With r²SCAN+D3(BJ), we obtain for ZrSHCl (space group R3m) (+2.4% uniaxial deformation along [1-100], cell otherwise fixed) a mean distance to the nearest neighbour of 2.319 Å, a shortest distance from Cl to its first shell of neighbours of 2.638 Å and a longest distance from Cl to its first shell of neighbours of 2.730 Å.
With DFT-r2SCAN, we obtain for Ba3LaC4 (space group I4/mmm) (on the lattice of Ba3LaO4) a mean distance to the nearest neighbour of 2.524 Å and a mean distance from the C site to its 6 nearest neighbours of 2.733 Å.
Calculations on MgAg2Al2 (space group C2/m) (under biaxial strain of +3.6% in the (001) plane, other dimensions fixed) with DFT-r2SCAN yield a mean distance to the nearest neighbour of 2.803 Å, a shortest distance from Ag to its first shell of neighbours of 2.747 Å and a longest distance from Ag to its first shell of neighbours of 3.105 Å.
With DFT-r2SCAN, we obtain for CdWN2 (space group P63/mmc) (on the lattice of ZnWN2) a mean distance to the nearest neighbour of 2.115 Å and a mean distance from the Cd site to its 6 nearest neighbours of 2.242 Å.
Calculations on Mo3HfCN3 (space group P4mm) (at the lattice parameters of Ti3HfCN3) with DFT-r2SCAN yield a mean distance to the nearest neighbour of 2.129 Å and a mean distance from the Mo site to its 6 nearest neighbours of 2.183 Å.
Calculations on TiTaSnSe6 (space group P3m1) (on the lattice of HfTaSnSe6) with r²SCAN+D3(BJ) yield a mean distance to the nearest neighbour of 2.631 Å and a mean distance from the Ti site to its 6 nearest neighbours of 2.585 Å.
Calculations on MoRh (space group Cmmm) (on the lattice of VRh) with DFT-r2SCAN yield a mean distance to the nearest neighbour of 2.470 Å and a mean distance from the Mo site to its 11 nearest neighbours of 2.638 Å.
Calculations on TiRhPtIn (space group I-4m2) (on the lattice of ScRhPtIn) with DFT-r2SCAN yield a mean distance to the nearest neighbour of 2.815 Å and a mean distance from the Ti site to its 12 nearest neighbours of 2.892 Å.